Calculated properties

| formula | symmetry | case | functional | average nearest-neighbor distance ⟨d$_{NN}$⟩ [angstrom] | ⟨d⟩ from the Ge site to its 12 NNs [angstrom] |
|---|---|---|---|---|---|
| GeLa$_3$ | Pm-3m | cell parameters taken from La$_3$Sn | PBEsol | 3.499 | 3.499 |